| Formula | Space group | System | Method | Work function [eV] | expt. |
|---|---|---|---|---|---|
| MnSn3(001) slab | No. 64 | Sn-terminated, with 2 Mn beneath | r2SCAN | 4.16 | - |
| Hf2TiPd4As4 | Pm | (001) surface, ending in half a plane of As over Hf | r2SCAN | 5.00 | - |
| La3Ru4Sn13(110) slab | No. 223 | terminated by 2 Sn, with La beneath | r2SCAN | 3.73 | - |
| Sr2Pt4Al3Sn | P-4m2 | (001) surface, ending in Al over 2 Pt | r2SCAN | 4.34 | - |
| Zr3CoNiPdAl3(10-10) slab | No. 174 | NiAl-terminated, with Zr beneath | r2SCAN | 4.26 | - |
| B2 ScRh(100) slab | No. 221 | Rh-terminated, with Sc beneath | r2SCAN | 3.95 | - |
| Sr2Pd2Ge(100) slab | No. 43 | terminated by a half layer of Ge, with SrPd, SrPd, Ge and SrPd beneath | r2SCAN | 2.97 | - |
| Ba3GaO(001) slab | No. 62 | terminated by 2 Ba, with Ba beneath | r2SCAN+rVV10 | 2.17 | - |
| plutonium monosulfide(0001) slab | No. 166 | terminated by a half layer of S, with Pu beneath | r2SCAN | 4.44 | - |
| MgTi3N4 | Cmmm | (010) surface, ending in MgTiN2 over Ti2N2 | r2SCAN | 2.69 | - |
| V3Al(110) slab | No. 223 | terminated by a half layer of V, with V beneath | r2SCAN | 4.00 | - |
| CuAgGa4(100) slab | No. 123 | terminated by a half layer of CuGa2, with AgGa2 beneath | r2SCAN | 4.48 | - |
| ScMgCo4 | F-43m | (100) surface, ending in 2 Co over Sc | r2SCAN | 4.23 | - |
| MnPt5(010) slab | No. 12 | terminated by 2 Pt, with 2 Pt beneath | r2SCAN | 5.39 | - |
| Ag3BiCd2O6(110) slab | No. 12 | Ag-terminated, with O beneath | r2SCAN | 4.61 | - |
| lanthanum nickel carbide(100) slab | No. 38 | NiC2-terminated, with La beneath | r2SCAN | 5.30 | - |
| YIrSi3(100) slab | No. 107 | YIrSi3-terminated, with YIrSi3 beneath | r2SCAN | 4.30 | - |
| NbIr(100) slab | No. 123 | terminated by a half layer of Ir, with Nb beneath | r2SCAN | 4.31 | - |
| LaPd3S4 | Pm-3n | (110) surface, ending in half a plane of Pd over PdS2 | r2SCAN | 5.31 | - |
| cubic Laves phase uranium dialuminide(110) slab | - | UAl-terminated, with Al beneath | r2SCAN | 3.51 | - |
| ErNi2B2(11-1) slab | No. 15 | Er-terminated, with Ni beneath | r2SCAN | 2.86 | - |
| PuPd2Si2(103) slab | No. 139 | Pd-terminated, with Si beneath | r2SCAN | 4.00 | - |
| Ba2Mn3As2O2 | I4/mmm | (001) surface, ending in half a plane of Ba over MnO2 | r2SCAN | 2.00 | - |
| LuB2C2(101) slab | No. 127 | terminated by a half layer of Lu, with BC beneath | r2SCAN | 3.11 | - |
| PrPt4B(0001) slab | No. 191 | PrPt2-terminated, with 3 Pt beneath | r2SCAN | 4.42 | - |
| Ba11In6O3(110) slab | No. 140 | Ba4In4-terminated, with In beneath | r2SCAN | 2.63 | - |
| face-centered cubic samarium(100) slab | - | Sm-terminated, with Sm beneath | r2SCAN | 2.65 | Sm (rhombohedral, R-3m): work function 2.7 eV |
| FeIr7(110) slab | No. 225 | FeIr3-terminated, with 4 Ir beneath | r2SCAN | 4.76 | - |
| Pt4B3 | C2/c | (110) surface, ending in B over Pt and Pt | r2SCAN | 5.24 | - |
| hexagonal ReB2 | P63/mmc | (0001) surface, ending in B over B | r2SCAN | 4.89 | - |
| Ca2Zn3Si(001) slab | No. 69 | terminated by a half layer of Ca, with ZnSi beneath | r2SCAN | 2.13 | - |
| NbPtB(010) slab | No. 63 | Pt-terminated, with Nb beneath | r2SCAN | 5.21 | - |